Relaxed structures from a DFT study of a Si vacancy near the interface of SiO2 on 4H-SiC(11-20)

They can include metastable forms and reference structures, such as a clean host or a free molecule. Learned potentials proposed many of the starting structures, and made any amorphous part.

A periodic cell (C80H4O57Si105, charge -1, net moment 1 μB), relaxed in HSE06:
246
Lattice="10.6618 0 0 0 10.0772 0 0.455 0.5969 26.1351" pbc="T T T"
C 8.102 2.113 0.543
Si 2.798 0.149 0.637
C 2.824 2.073 0.596
C 6.413 9.518 0.623
Si 8.115 0.208 0.735
Si 4.57 5.186 0.74
C 4.548 7.074 0.668
Si 6.341 7.619 0.678
Si 1.022 2.633 0.782
Si 6.329 2.724 0.788
C 0.933 4.529 0.793
C 6.334 4.594 0.836
Si 9.92 5.35 0.808
C 10.048 7.22 0.753
C 1.076 9.512 0.761
Si 1.173 7.668 0.906
Si 5.447 0.145 2.173
Si 0.125 0.168 2.237
Si 3.695 2.664 2.199
Si 9.018 2.726 2.155
C 7.27 7.105 2.23
Si 9.046 7.769 2.249
C 3.672 9.613 2.204
C 9.013 9.656 2.241
C 5.459 2.033 2.267
C 0.117 2.052 2.27
C 3.682 4.548 2.252
C 9.026 4.618 2.282
Si 1.91 5.158 2.304
Si 7.249 5.222 2.326
Si 3.718 7.71 2.262
C 1.983 7.029 2.383
C 2.791 2.056 3.746
C 8.13 2.086 3.728
C 6.355 9.614 3.729
Si 2.799 0.164 3.76
Si 8.125 0.193 3.772
Si 1.01 2.677 3.806
Si 6.348 2.679 3.795
C 1.016 4.559 3.826
C 6.347 4.569 3.819
Si 4.577 5.196 3.795
Si 9.91 5.21 3.821
C 4.612 7.096 3.78
C 9.916 7.112 3.789
Si 1.036 7.717 3.836
Si 6.379 7.73 3.775
C 1.026 9.606 3.77
Si 0.13 0.166 5.318
Si 5.462 0.165 5.293
C 0.124 2.056 5.329
C 5.461 2.058 5.319
Si 3.683 2.681 5.303
Si 9.013 2.691 5.304
C 3.687 4.571 5.322
C 9.017 4.578 5.334
Si 7.242 5.205 5.344
C 7.255 7.101 5.309
Si 3.7 7.72 5.318
Si 9.023 7.732 5.326
C 3.687 9.61 5.295
C 9.012 9.623 5.303
Si 1.913 5.2 5.35
C 1.923 7.096 5.352
Si 2.796 0.166 6.844
Si 8.124 0.172 6.849
C 2.79 2.06 6.834
C 8.123 2.065 6.84
C 4.587 7.097 6.842
Si 6.361 7.722 6.847
C 6.351 9.611 6.828
Si 1.014 2.685 6.872
Si 6.345 2.689 6.867
C 1.018 4.573 6.87
C 6.357 4.577 6.86
Si 4.583 5.201 6.866
Si 9.907 5.207 6.87
C 9.914 7.105 6.853
Si 1.027 7.725 6.876
C 1.018 9.614 6.851
C 5.452 2.053 8.387
C 10.784 2.064 8.407
Si 3.682 2.687 8.382
Si 9.007 2.691 8.397
C 3.68 4.574 8.386
C 9.021 4.578 8.389
Si 1.915 5.204 8.406
Si 7.249 5.207 8.421
C 1.92 7.1 8.395
C 7.253 7.101 8.371
Si 3.694 7.719 8.379
Si 9.023 7.729 8.393
C 3.681 9.608 8.373
C 9.013 9.617 8.379
Si 5.455 10.248 8.374
Si 10.788 10.249 8.397
C 6.286 4.523 9.817
C 2.783 2.055 9.902
C 8.115 2.059 9.923
C 1.034 4.578 9.935
Si 4.591 5.2 9.941
Si 9.905 5.21 9.926
C 4.587 7.094 9.895
C 9.93 7.103 9.911
Si 1.035 7.725 9.932
Si 6.356 7.725 9.895
C 1.015 9.617 9.928
C 6.338 9.623 9.903
Si 2.791 10.241 9.918
Si 8.119 10.247 9.921
Si 1.009 2.692 9.957
Si 6.343 2.695 9.952
Si 3.67 2.678 11.435
C 7.29 7.329 11.425
Si 3.706 7.706 11.427
C 9.019 9.63 11.448
C 5.438 2.053 11.476
C 10.773 2.074 11.511
Si 8.981 2.7 11.466
C 9.18 4.526 11.457
C 3.687 4.557 11.459
Si 1.927 5.203 11.481
C 1.93 7.099 11.457
Si 9.075 7.732 11.455
C 3.675 9.596 11.451
Si 5.44 10.248 11.453
Si 10.788 10.262 11.473
C 2.733 2.031 12.914
C 4.649 7.025 12.891
C 8.078 2.035 12.993
Si 6.322 2.685 13.03
Si 4.616 5.143 12.989
Si 9.941 5.228 12.97
C 9.961 7.111 13.001
Si 1.075 7.738 13.009
Si 6.376 7.731 12.958
C 1.001 9.615 13.006
C 6.296 9.632 12.991
Si 2.768 10.23 12.986
Si 8.079 10.223 12.979
Si 1.014 2.726 13.058
C 6.307 4.495 13.145
C 1.088 4.623 13.06
Si 3.571 2.598 14.436
Si 8.969 2.733 14.429
Si 3.86 7.671 14.386
C 9.038 4.608 14.478
Si 7.277 5.285 14.47
C 2.075 7.205 14.53
C 7.262 7.153 14.492
Si 9.016 7.696 14.514
C 3.715 9.513 14.48
C 8.985 9.551 14.458
Si 10.692 10.217 14.499
C 5.349 2.021 14.571
C 10.716 2.037 14.585
C 3.716 4.5 14.592
Si 1.995 5.321 14.6
Si 5.442 10.216 14.581
H 8.489 9.93 15.358
H 2.874 2.091 15.635
O 4.754 7.262 15.729
O 5.51 2.709 15.841
O 0.957 5.071 15.83
O 9.694 6.925 15.845
O 3.054 9.481 15.787
O 6.197 9.451 15.83
O 6.455 5.053 15.893
Si 10.011 5.316 15.9
Si 1.782 8.413 15.942
O 0.557 9.467 15.854
O 8.457 2.34 15.959
O 0.335 2.437 15.973
Si 5.022 4.296 15.956
Si 6.295 7.804 15.956
Si 9.688 2.818 16.921
O 9.607 4.432 17.214
O 1.664 7.635 17.347
O 4.376 4.587 17.408
O 6.928 7.499 17.431
O 9.692 2.087 18.331
Si 1.716 7.808 18.941
Si 7.152 8.127 18.91
Si 4.551 4.283 18.965
O 8.591 8.883 18.988
O 3.287 8.053 19.244
O 5.845 9.054 19.163
O 4.011 2.819 19.301
O 6.105 4.342 19.381
O 0.611 8.924 19.353
O 3.713 10.444 19.637
O 1.385 6.488 19.83
Si 9.322 2.135 19.892
O 3.724 5.325 19.858
Si 4.396 9.032 19.867
Si 9.822 9.226 20.001
O 7.774 2.484 20.14
O 7.193 7.088 20.142
Si 3.312 1.759 20.259
O 1.723 2.007 20.27
O 9.679 0.682 20.451
O 10.176 3.216 20.73
Si 6.877 3.712 20.651
Si 2.461 5.718 20.772
Si 0.995 2.999 21.312
O 7.736 4.883 21.338
O 1.745 4.421 21.398
O 9.728 8.441 21.403
O 4.584 8.664 21.429
Si 7.175 6.369 21.585
O 3.737 1.796 21.814
O 5.833 3.243 21.768
O 3.024 6.615 22.003
O 5.66 6.382 22.167
Si 4.403 7.377 22.388
Si 5.014 2.22 22.684
O 8.112 7.023 22.725
O 1.014 2.33 22.796
Si 8.99 8.37 22.827
O 5.91 0.938 23.018
O 7.993 9.59 23.155
O 4.385 7.885 23.918
Si 7.2 0.671 23.953
O 8.089 2.028 23.963
O 4.537 2.916 24.048
O 10.129 8.287 23.98
O 10.043 3.774 24.079
Si 0.862 3.142 24.182
O 2.228 4.025 24.365
O 7.599 4.558 24.465
Si 8.651 3.304 24.783
Si 3.642 3.665 25.144
Si 3.955 8.343 25.394
Si 10.3 8.976 25.426
O 6.484 10.472 25.406
Si 7.769 5.787 25.536
O 7.446 7.406 25.485
O 3.868 9.98 25.498
O 9.145 10.107 25.548
O 0.769 2.451 25.645
O 4.319 5.09 25.555
O 0.962 9.952 25.554
O 9.377 5.644 25.707
O 2.467 7.741 25.72
H 6.017 2.888 25.752
H 1.911 5.526 26.058

A periodic cell (C80H4O57Si105, charge -2, net moment 2 μB), relaxed in HSE06:
246
Lattice="10.6618 0 0 0 10.0772 0 0.455 0.5969 26.1351" pbc="T T T"
C 8.102 2.115 0.539
Si 2.799 0.149 0.637
C 2.824 2.074 0.593
C 6.413 9.519 0.621
Si 8.115 0.209 0.735
Si 4.57 5.186 0.739
C 4.548 7.075 0.665
C 10.048 7.221 0.75
Si 6.341 7.62 0.677
Si 1.021 2.634 0.782
Si 6.328 2.726 0.786
C 0.933 4.53 0.788
C 6.334 4.596 0.829
Si 9.92 5.351 0.806
C 1.076 9.513 0.76
Si 1.172 7.669 0.907
Si 5.447 0.146 2.174
Si 0.126 0.169 2.239
Si 3.695 2.664 2.2
Si 9.018 2.727 2.157
C 3.682 4.549 2.247
C 7.27 7.106 2.224
Si 9.046 7.77 2.249
C 3.672 9.614 2.2
C 9.014 9.657 2.238
C 5.458 2.034 2.261
C 0.117 2.053 2.266
C 9.026 4.619 2.276
Si 1.91 5.158 2.304
Si 7.248 5.223 2.322
Si 3.718 7.71 2.263
C 1.983 7.029 2.38
C 2.79 2.057 3.741
C 8.13 2.086 3.723
C 6.354 9.615 3.724
Si 2.799 0.165 3.762
Si 8.125 0.194 3.774
Si 1.01 2.678 3.807
Si 6.347 2.681 3.795
C 1.016 4.559 3.821
C 6.347 4.57 3.806
Si 4.577 5.196 3.796
Si 9.91 5.211 3.82
C 4.612 7.097 3.776
C 9.916 7.113 3.785
Si 1.036 7.717 3.838
Si 6.379 7.731 3.776
C 1.026 9.607 3.767
Si 0.13 0.167 5.321
Si 5.462 0.167 5.296
C 0.124 2.057 5.325
C 5.46 2.058 5.312
Si 3.683 2.682 5.305
Si 9.012 2.693 5.307
C 3.686 4.572 5.316
C 9.017 4.579 5.326
Si 7.24 5.205 5.339
C 1.923 7.096 5.349
C 7.255 7.103 5.301
Si 3.7 7.72 5.322
Si 9.022 7.732 5.327
C 3.687 9.61 5.291
C 9.011 9.624 5.3
Si 1.914 5.199 5.352
Si 2.796 0.167 6.847
C 2.79 2.06 6.831
C 8.123 2.066 6.835
C 6.361 4.579 6.837
C 4.587 7.097 6.838
C 9.914 7.105 6.848
Si 6.361 7.723 6.85
C 1.018 9.614 6.848
C 6.35 9.612 6.823
Si 8.123 0.173 6.851
Si 1.015 2.686 6.875
Si 6.344 2.695 6.869
C 1.016 4.574 6.865
Si 4.587 5.198 6.87
Si 9.904 5.206 6.871
Si 1.026 7.724 6.879
C 5.455 2.054 8.383
C 10.785 2.063 8.403
Si 3.688 2.692 8.384
Si 9.007 2.694 8.399
C 3.679 4.577 8.382
C 9.02 4.578 8.38
Si 1.922 5.202 8.407
Si 7.23 5.199 8.43
C 1.919 7.1 8.392
C 7.251 7.101 8.361
Si 3.696 7.718 8.384
Si 9.016 7.726 8.393
C 3.681 9.608 8.369
C 9.012 9.616 8.375
Si 10.786 10.248 8.399
Si 5.456 10.253 8.379
C 6.319 4.556 9.829
C 2.785 2.055 9.901
C 8.113 2.06 9.917
C 1.039 4.578 9.932
Si 4.633 5.191 9.941
Si 9.908 5.209 9.916
C 4.586 7.094 9.891
C 9.928 7.102 9.907
Si 1.033 7.723 9.933
Si 6.362 7.708 9.904
C 1.015 9.616 9.925
C 6.337 9.618 9.9
Si 2.793 10.242 9.92
Si 8.111 10.248 9.921
Si 1.013 2.692 9.958
Si 6.347 2.744 9.952
Si 3.68 2.683 11.438
C 7.286 7.286 11.421
Si 3.71 7.701 11.427
C 3.677 9.596 11.448
C 9.015 9.625 11.445
C 5.445 2.064 11.473
C 10.772 2.072 11.508
Si 8.976 2.691 11.465
C 9.21 4.514 11.45
C 3.7 4.558 11.46
Si 1.94 5.2 11.483
C 1.928 7.099 11.456
Si 9.056 7.722 11.453
Si 5.445 10.256 11.452
Si 10.782 10.259 11.472
C 2.734 2.031 12.916
C 4.644 7.018 12.893
Si 6.378 7.706 12.947
C 8.072 2.034 12.992
Si 6.313 2.716 13.047
Si 4.636 5.127 13.014
Si 9.935 5.228 12.977
C 9.953 7.109 13
Si 1.069 7.735 13.007
C 0.999 9.614 13.004
C 6.293 9.619 12.988
Si 2.768 10.23 12.982
Si 8.07 10.221 12.975
Si 1.016 2.725 13.057
C 1.084 4.622 13.06
C 6.294 4.49 13.221
Si 3.57 2.6 14.444
Si 8.961 2.734 14.425
Si 3.854 7.666 14.38
C 9.031 4.606 14.486
Si 7.245 5.269 14.496
C 7.253 7.148 14.499
C 2.067 7.202 14.53
Si 9.002 7.691 14.512
C 3.711 9.507 14.473
C 8.98 9.548 14.454
Si 10.684 10.215 14.494
C 5.344 2.006 14.569
C 10.712 2.036 14.582
C 3.692 4.503 14.605
Si 1.988 5.315 14.608
Si 5.438 10.212 14.576
H 8.482 9.929 15.352
H 2.87 2.082 15.638
O 4.74 7.265 15.734
O 5.537 2.723 15.822
O 0.945 5.08 15.84
O 6.186 9.447 15.834
O 3.045 9.485 15.781
Si 5.046 4.309 15.931
Si 9.998 5.318 15.899
O 9.684 6.928 15.851
Si 6.286 7.799 15.949
Si 1.777 8.416 15.929
O 0.55 9.469 15.855
O 8.457 2.332 15.962
O 0.335 2.436 15.973
O 6.469 5.1 15.976
Si 9.688 2.822 16.912
O 9.602 4.431 17.221
O 1.665 7.647 17.347
O 4.366 4.565 17.393
O 6.916 7.519 17.44
O 9.696 2.088 18.328
Si 4.553 4.27 18.941
Si 1.719 7.81 18.934
Si 7.147 8.146 18.906
O 8.59 8.896 18.994
O 5.844 9.081 19.18
O 4.056 2.79 19.297
O 3.295 8.033 19.251
O 6.102 4.359 19.382
O 0.619 8.929 19.362
O 3.669 10.427 19.647
O 1.382 6.491 19.826
Si 9.321 2.142 19.883
O 3.704 5.286 19.852
Si 4.391 9.031 19.869
Si 9.826 9.236 19.999
O 7.773 2.491 20.136
O 7.188 7.109 20.145
Si 3.317 1.761 20.253
O 1.733 2.043 20.261
O 9.684 0.692 20.452
Si 6.875 3.722 20.643
O 10.171 3.222 20.73
Si 2.456 5.717 20.763
Si 0.989 3.014 21.311
O 7.737 4.892 21.33
O 1.722 4.443 21.416
O 9.732 8.451 21.403
O 4.583 8.669 21.434
Si 7.175 6.377 21.578
O 3.742 1.797 21.809
O 5.84 3.25 21.769
O 3.03 6.614 21.991
O 5.662 6.386 22.168
Si 4.403 7.378 22.386
Si 5.018 2.225 22.679
O 8.115 7.028 22.721
O 1.014 2.332 22.791
Si 8.992 8.376 22.825
O 5.914 0.944 23.016
O 7.992 9.593 23.153
O 4.381 7.883 23.916
Si 7.202 0.675 23.953
O 8.092 2.031 23.96
O 4.537 2.918 24.043
O 10.13 8.292 23.979
O 10.045 3.776 24.076
Si 0.864 3.144 24.178
O 2.23 4.026 24.359
O 7.603 4.561 24.459
Si 8.653 3.307 24.783
Si 3.642 3.665 25.143
Si 3.954 8.343 25.395
Si 10.299 8.978 25.427
O 6.485 10.476 25.403
O 4.32 5.091 25.55
Si 7.769 5.789 25.532
O 7.445 7.408 25.48
O 3.867 9.98 25.495
O 9.144 10.109 25.545
O 0.771 2.453 25.64
O 0.96 9.955 25.552
H 6.019 2.894 25.746
O 9.378 5.648 25.701
O 2.465 7.744 25.717
H 1.913 5.527 26.055

A periodic cell (C80H4O57Si105, charge -3, net moment 1 μB), relaxed in HSE06:
246
Lattice="10.6618 0 0 0 10.0772 0 0.455 0.5969 26.1351" pbc="T T T"
C 8.1 2.111 0.539
Si 2.797 0.144 0.641
C 2.821 2.07 0.592
C 6.411 9.515 0.622
Si 8.113 0.204 0.74
Si 4.567 5.182 0.743
C 4.546 7.071 0.664
Si 6.34 7.616 0.681
Si 1.018 2.63 0.785
Si 6.325 2.722 0.788
C 0.93 4.526 0.789
C 6.332 4.592 0.828
Si 9.917 5.346 0.811
C 10.046 7.217 0.75
C 1.074 9.508 0.761
Si 1.17 7.665 0.911
Si 5.445 0.141 2.18
Si 0.124 0.164 2.244
Si 3.692 2.66 2.204
Si 9.015 2.723 2.163
C 3.679 4.544 2.246
C 7.268 7.102 2.224
C 3.67 9.609 2.2
C 9.012 9.652 2.238
C 0.114 2.048 2.266
C 5.456 2.029 2.26
C 9.023 4.615 2.277
Si 1.907 5.153 2.309
Si 7.245 5.218 2.326
Si 3.716 7.705 2.269
Si 9.043 7.765 2.255
C 1.981 7.024 2.38
C 2.787 2.051 3.74
C 8.126 2.081 3.722
C 6.353 9.609 3.724
Si 2.797 0.16 3.768
Si 8.122 0.189 3.78
Si 1.007 2.673 3.813
Si 6.343 2.677 3.8
C 1.012 4.555 3.821
C 6.344 4.565 3.803
Si 4.575 5.191 3.802
Si 9.907 5.206 3.827
C 4.611 7.092 3.776
C 9.914 7.108 3.785
Si 1.034 7.712 3.844
Si 6.378 7.725 3.784
C 1.024 9.602 3.768
Si 0.127 0.162 5.328
Si 5.461 0.161 5.305
C 0.12 2.052 5.325
C 5.457 2.052 5.309
Si 3.681 2.677 5.311
Si 9.008 2.689 5.315
C 3.682 4.566 5.315
C 9.012 4.574 5.326
Si 7.235 5.199 5.345
C 1.921 7.091 5.349
C 7.253 7.096 5.302
Si 3.7 7.714 5.331
Si 9.019 7.726 5.335
C 3.685 9.604 5.292
C 9.009 9.619 5.3
Si 1.91 5.194 5.359
C 2.785 2.054 6.829
C 8.118 2.061 6.835
C 6.357 4.574 6.833
C 4.587 7.09 6.838
C 9.912 7.101 6.848
C 1.016 9.61 6.848
C 6.35 9.601 6.822
Si 2.795 0.161 6.855
Si 8.119 0.168 6.86
Si 1.011 2.683 6.88
Si 6.337 2.691 6.877
C 1.008 4.57 6.864
Si 4.586 5.191 6.878
Si 9.896 5.203 6.88
Si 1.025 7.72 6.887
Si 6.364 7.712 6.868
C 5.444 2.034 8.371
C 10.782 2.061 8.403
Si 3.688 2.689 8.386
Si 9.001 2.693 8.408
C 3.667 4.573 8.377
C 9.015 4.574 8.385
Si 1.918 5.2 8.41
C 1.921 7.097 8.393
C 7.251 7.091 8.371
Si 3.704 7.708 8.398
Si 9.01 7.718 8.405
C 3.679 9.598 8.369
C 9.011 9.611 8.376
Si 5.455 10.242 8.385
Si 10.782 10.245 8.406
Si 7.215 5.185 8.455
C 6.3 4.518 9.817
C 2.784 2.052 9.899
C 8.109 2.057 9.916
Si 6.335 2.741 9.943
C 1.034 4.58 9.931
Si 4.647 5.178 9.94
Si 9.901 5.221 9.923
C 4.598 7.084 9.894
C 9.928 7.108 9.91
Si 1.027 7.723 9.938
C 1.017 9.617 9.925
C 6.334 9.614 9.895
Si 2.795 10.238 9.922
Si 8.107 10.244 9.93
Si 1.013 2.696 9.96
Si 6.4 7.69 9.963
Si 3.683 2.682 11.437
C 7.308 7.224 11.43
Si 3.719 7.692 11.424
C 3.678 9.591 11.447
C 9.034 9.64 11.443
C 5.441 2.056 11.47
C 10.775 2.082 11.508
Si 8.97 2.692 11.464
C 9.221 4.512 11.456
C 3.698 4.554 11.457
Si 1.942 5.202 11.482
C 1.931 7.099 11.454
Si 9.005 7.727 11.454
Si 5.45 10.25 11.452
Si 10.782 10.267 11.472
C 2.734 2.031 12.917
C 4.655 7.019 12.887
Si 6.416 7.698 12.894
C 8.07 2.035 12.992
Si 6.307 2.707 13.046
Si 4.641 5.13 13.005
Si 9.937 5.242 12.973
C 9.958 7.117 12.998
Si 1.066 7.739 13
C 1.003 9.619 13.003
C 6.291 9.624 12.995
Si 2.772 10.229 12.98
Si 8.069 10.219 12.965
Si 1.018 2.732 13.054
C 1.086 4.628 13.062
C 6.28 4.47 13.247
Si 3.572 2.602 14.442
Si 8.959 2.739 14.417
Si 3.866 7.666 14.366
C 9.034 4.61 14.483
Si 7.248 5.277 14.484
C 2.074 7.207 14.525
C 7.257 7.152 14.49
Si 9.002 7.693 14.5
C 3.717 9.507 14.471
C 8.982 9.551 14.45
Si 10.684 10.217 14.488
C 5.341 2.001 14.575
C 10.71 2.039 14.578
C 3.689 4.507 14.602
Si 1.99 5.32 14.604
Si 5.444 10.211 14.569
H 8.48 9.932 15.346
H 2.867 2.092 15.637
O 4.742 7.267 15.732
O 5.543 2.728 15.822
O 0.946 5.089 15.841
O 6.187 9.448 15.837
O 3.049 9.491 15.781
Si 5.062 4.317 15.904
Si 9.999 5.327 15.891
O 9.682 6.934 15.854
Si 6.291 7.799 15.929
Si 1.783 8.422 15.913
O 0.554 9.474 15.854
O 8.457 2.339 15.961
O 0.337 2.439 15.972
O 6.482 5.112 15.981
Si 9.689 2.833 16.9
O 9.607 4.439 17.221
O 1.67 7.658 17.341
O 4.379 4.567 17.381
O 6.912 7.524 17.437
O 9.696 2.099 18.324
Si 4.562 4.271 18.921
Si 1.724 7.814 18.923
Si 7.148 8.15 18.894
O 8.593 8.9 18.997
O 5.85 9.089 19.189
O 4.072 2.789 19.292
O 3.3 8.031 19.255
O 6.106 4.364 19.384
O 0.626 8.931 19.367
O 3.664 10.426 19.648
O 3.707 5.278 19.843
O 1.386 6.494 19.818
Si 9.325 2.148 19.875
Si 4.393 9.034 19.867
Si 9.83 9.241 19.995
O 7.777 2.493 20.143
O 7.19 7.115 20.14
Si 3.324 1.767 20.245
O 1.741 2.054 20.256
O 9.691 0.699 20.447
Si 6.878 3.726 20.642
O 10.174 3.226 20.728
Si 2.462 5.718 20.751
Si 0.993 3.02 21.307
O 7.74 4.897 21.329
O 1.724 4.45 21.414
O 9.736 8.462 21.404
O 4.583 8.675 21.435
Si 7.178 6.384 21.571
O 3.749 1.801 21.803
O 5.847 3.255 21.774
O 3.036 6.613 21.983
O 5.667 6.393 22.167
Si 4.404 7.382 22.384
Si 5.021 2.229 22.679
O 8.119 7.032 22.714
O 1.018 2.337 22.786
Si 8.994 8.38 22.824
O 5.915 0.947 23.017
O 7.991 9.595 23.152
O 4.375 7.881 23.915
Si 7.203 0.675 23.956
O 8.093 2.031 23.959
O 4.532 2.917 24.041
O 10.129 8.294 23.979
O 10.044 3.773 24.075
Si 0.865 3.145 24.178
O 2.23 4.026 24.358
O 7.604 4.559 24.458
Si 8.652 3.305 24.789
Si 3.64 3.662 25.147
Si 3.952 8.339 25.398
Si 10.296 8.975 25.432
O 6.483 10.474 25.403
O 4.319 5.088 25.549
Si 7.767 5.786 25.536
O 7.442 7.404 25.479
O 3.864 9.977 25.495
O 9.139 10.106 25.544
O 0.772 2.451 25.637
O 0.956 9.953 25.553
H 6.019 2.895 25.744
O 9.377 5.644 25.702
O 2.461 7.742 25.716
H 1.91 5.523 26.056

A periodic cell (C80H4O57Si105, charge -4), relaxed in HSE06:
246
Lattice="10.6618 0 0 0 10.0772 0 0.455 0.5969 26.1351" pbc="T T T"
C 8.101 2.111 0.539
Si 2.798 0.143 0.644
C 2.821 2.069 0.591
C 6.411 9.515 0.623
Si 8.113 0.203 0.743
Si 4.568 5.181 0.745
C 4.546 7.07 0.663
C 10.046 7.216 0.75
Si 6.341 7.615 0.684
Si 1.018 2.628 0.787
Si 6.325 2.721 0.792
C 0.931 4.525 0.787
C 6.333 4.591 0.828
Si 9.917 5.344 0.815
C 1.075 9.508 0.761
Si 1.171 7.664 0.913
Si 5.445 0.14 2.184
Si 0.125 0.162 2.248
Si 3.692 2.659 2.208
Si 9.015 2.722 2.169
C 3.68 4.543 2.244
C 7.269 7.1 2.223
C 3.67 9.608 2.199
C 9.013 9.651 2.237
C 0.114 2.046 2.264
C 5.456 2.028 2.259
C 9.024 4.614 2.277
Si 1.907 5.152 2.312
Si 7.246 5.217 2.33
Si 3.717 7.704 2.272
Si 9.044 7.764 2.26
C 1.982 7.023 2.379
C 2.786 2.05 3.738
C 8.126 2.08 3.721
C 6.353 9.608 3.723
Si 2.797 0.158 3.773
Si 8.123 0.188 3.785
Si 1.007 2.672 3.818
Si 6.344 2.676 3.804
C 1.013 4.553 3.819
C 6.344 4.564 3.801
Si 4.575 5.189 3.806
Si 9.907 5.205 3.834
C 4.611 7.09 3.775
C 9.915 7.107 3.784
Si 1.034 7.71 3.849
Si 6.378 7.724 3.789
C 1.025 9.6 3.767
Si 0.126 0.161 5.334
Si 5.461 0.16 5.311
C 0.119 2.049 5.323
C 5.457 2.051 5.308
Si 3.681 2.676 5.317
Si 9.007 2.688 5.322
C 3.682 4.565 5.312
C 9.013 4.573 5.326
C 1.921 7.089 5.348
C 7.254 7.095 5.301
Si 3.7 7.713 5.336
Si 9.02 7.724 5.343
C 3.685 9.603 5.29
C 9.009 9.617 5.299
Si 1.909 5.192 5.365
Si 7.237 5.198 5.351
C 2.783 2.053 6.826
C 8.119 2.058 6.834
C 6.361 4.574 6.83
C 4.587 7.089 6.837
C 9.911 7.098 6.848
C 1.015 9.607 6.846
C 6.35 9.6 6.82
Si 2.793 0.161 6.86
Si 8.12 0.166 6.868
Si 1.009 2.682 6.888
Si 6.34 2.693 6.883
C 1.005 4.567 6.86
Si 4.59 5.189 6.883
Si 9.893 5.199 6.896
Si 1.022 7.716 6.893
Si 6.364 7.711 6.875
C 5.444 2.036 8.368
C 10.782 2.057 8.403
Si 3.689 2.691 8.39
Si 9.001 2.696 8.419
C 3.663 4.572 8.366
C 9.015 4.57 8.392
Si 1.917 5.194 8.413
C 1.918 7.093 8.389
C 7.249 7.091 8.372
Si 3.698 7.707 8.4
Si 9.011 7.71 8.419
C 3.678 9.597 8.366
C 9.01 9.607 8.376
Si 5.454 10.247 8.388
Si 10.78 10.243 8.413
Si 7.22 5.185 8.47
C 6.277 4.519 9.804
C 2.786 2.049 9.897
C 8.113 2.059 9.919
C 1.046 4.578 9.918
Si 4.638 5.178 9.938
C 4.589 7.086 9.891
C 9.925 7.093 9.912
Si 1.017 7.712 9.94
C 1.018 9.606 9.922
C 6.331 9.621 9.889
Si 2.791 10.236 9.925
Si 8.109 10.251 9.937
Si 1.012 2.697 9.971
Si 6.344 2.747 9.951
Si 9.888 5.184 9.984
Si 6.39 7.697 9.968
Si 3.684 2.681 11.438
C 7.283 7.244 11.426
Si 3.712 7.69 11.424
C 3.677 9.589 11.446
C 9.034 9.629 11.441
C 5.442 2.058 11.47
C 10.783 2.056 11.506
Si 8.993 2.757 11.463
C 9.169 4.527 11.457
C 3.695 4.552 11.456
Si 1.934 5.192 11.483
C 1.928 7.093 11.453
Si 8.992 7.708 11.453
Si 5.45 10.252 11.453
Si 10.782 10.261 11.472
C 2.737 2.028 12.919
Si 9.916 5.206 12.916
C 4.646 7.018 12.888
Si 6.407 7.704 12.888
C 8.074 2.035 12.986
Si 1.016 2.733 13.044
Si 6.314 2.705 13.047
Si 4.629 5.129 13.008
C 9.953 7.102 12.992
Si 1.055 7.726 12.997
C 1.004 9.607 13.005
C 6.287 9.63 12.999
Si 2.769 10.226 12.98
Si 8.071 10.224 12.958
C 1.092 4.627 13.072
C 6.251 4.462 13.285
Si 3.572 2.603 14.442
Si 8.958 2.738 14.407
Si 3.86 7.663 14.365
C 8.981 9.545 14.444
C 9.036 4.604 14.477
Si 7.257 5.277 14.478
C 2.069 7.202 14.526
C 7.255 7.152 14.483
Si 9.004 7.685 14.484
C 3.716 9.505 14.473
Si 10.681 10.215 14.482
C 5.341 1.999 14.578
C 10.711 2.035 14.572
C 3.682 4.508 14.609
Si 1.984 5.311 14.6
Si 5.443 10.213 14.569
H 8.479 9.925 15.339
H 2.873 2.089 15.64
O 4.741 7.265 15.734
O 5.553 2.73 15.823
O 0.945 5.093 15.848
O 6.184 9.446 15.842
O 3.045 9.489 15.783
Si 5.084 4.324 15.874
Si 9.997 5.325 15.873
O 9.678 6.933 15.851
Si 6.291 7.796 15.916
Si 1.776 8.421 15.901
O 0.549 9.476 15.857
O 8.461 2.331 15.961
O 0.343 2.437 15.969
O 6.5 5.123 15.993
Si 9.693 2.838 16.886
O 9.61 4.441 17.218
O 1.671 7.665 17.342
O 4.397 4.569 17.367
O 6.908 7.529 17.438
O 9.704 2.106 18.319
Si 4.57 4.274 18.901
Si 1.724 7.818 18.916
Si 7.148 8.156 18.886
O 8.593 8.909 19
O 5.853 9.097 19.196
O 4.091 2.789 19.288
O 3.301 8.031 19.264
O 6.107 4.376 19.392
O 0.63 8.937 19.374
O 3.66 10.427 19.655
O 3.703 5.271 19.831
O 1.386 6.5 19.818
Si 9.331 2.156 19.864
Si 4.394 9.037 19.867
Si 9.832 9.251 19.992
O 7.783 2.501 20.143
O 7.193 7.124 20.139
Si 3.332 1.776 20.239
O 1.75 2.068 20.252
O 9.696 0.708 20.446
Si 6.884 3.733 20.641
O 10.178 3.232 20.726
Si 2.466 5.721 20.741
Si 0.997 3.028 21.303
O 7.746 4.905 21.329
O 1.724 4.459 21.415
O 9.738 8.474 21.405
O 4.585 8.68 21.438
Si 7.182 6.391 21.566
O 3.755 1.812 21.799
O 5.859 3.26 21.781
O 3.043 6.613 21.975
O 5.672 6.398 22.166
Si 4.408 7.385 22.382
Si 5.026 2.235 22.678
O 8.123 7.038 22.711
O 1.022 2.343 22.782
Si 8.995 8.387 22.823
O 5.916 0.95 23.018
O 7.99 9.599 23.15
O 4.373 7.881 23.915
Si 7.203 0.679 23.958
O 8.093 2.034 23.959
O 4.532 2.921 24.04
O 10.129 8.299 23.979
O 10.045 3.772 24.073
Si 0.867 3.147 24.177
O 2.233 4.029 24.355
O 7.607 4.561 24.456
Si 8.654 3.306 24.793
Si 3.64 3.662 25.15
Si 3.952 8.338 25.4
Si 10.295 8.976 25.436
O 6.484 10.473 25.402
O 4.32 5.088 25.548
Si 7.769 5.786 25.539
O 7.443 7.404 25.478
O 3.863 9.976 25.493
O 9.138 10.108 25.543
O 0.775 2.451 25.634
O 0.954 9.954 25.552
H 6.023 2.897 25.743
O 9.379 5.644 25.702
O 2.46 7.743 25.714
H 1.91 5.522 26.055
